Simulation summary

[DFT-PBEsol] (101) tetragonal CdAg2I4 surface (I-42m, no. 121), thickness t = 5.7 Å: E_surf = 0.11 J/m²
[MACE-MPA-0 (machine-learned potential)] (11-20) Ga3B2NP4 surface (R3m, no. 160), thickness t = 5.2 Å: E_surf = 0.56 J/m²
[MACE-MPA-0 (machine-learned potential)] (11-20) Ga4HgAs4S surface (R3m, no. 160), thickness t = 8.0 Å: E_surf = 0.45 J/m²
[DFT (LDA)] (001) Au3Sc surface (Pmmn, no. 59), thickness t = 10.0 Å (remark: doubtful: it includes the strain energy of another functional's geometry): E_surf = 1.37 J/m²
[vdW-DF] IrCoCuAl (F-43m), (110) surface, 8.2 Å film (remark: doubtful: it includes the strain energy of another functional's geometry): E_surf = 1.82 J/m²
[DFT (LDA)] (10-10) NiAs-type NbS surface, thickness t = 16.9 Å (remark: doubtful: it includes the strain energy of another functional's geometry): E_surf = 1.23 J/m²
[DFT-PBEsol] ScRu4Sn6 (I-42m), (001) surface, 14.6 Å film: E_surf = 1.62 J/m²
[r2SCAN+SOC] (110) InAgLaMg surface (F-43m, no. 216), thickness t = 7.7 Å: E_surf = 0.83 J/m²